Calculated properties

Ba2MoZnN (space group P4/mmm) / r2SCAN meta-GGA / total magnetic moment per atom 0.4 μB/atom
Mg4GeSe5 (space group I4/m) / r2SCAN meta-GGA (remark: doubtful: the cell's symmetry or starting geometry may have kept it from a lower structure; without LO-TO splitting) / maximum zone-center phonon frequency (no LO-TO splitting) 235 cm⁻¹
stannite Cu2HgSiTe4, -0.8% strain applied along the [100] axis / HSE06 hybrid DFT / computed bandgap energy 0.8 eV
As4CdGa2Ge (space group I-42m) / MACE-MPA-0 (machine-learned potential) / Hill shear modulus 22.22 GPa / aggregate Young's modulus Y (VRH) 58.74 GPa / C11 73.28 GPa / C12 48.31 GPa / C13 45.62 GPa / C33 68.67 GPa